Calculated properties

Calculations on randomly placed interstitial B atoms in CuAl2 (I4/mcm) (2.9 per 100 lattice sites) with r²SCAN on PBEsol geometries (remark: the interstitials may not be on their most stable site) yield an approximate Cu share of the projected DOS at the Fermi level of 54 %, an approximate Al share of the projected DOS at the Fermi level of 44 % and an approximate B share of the projected DOS at the Fermi level of 3 %.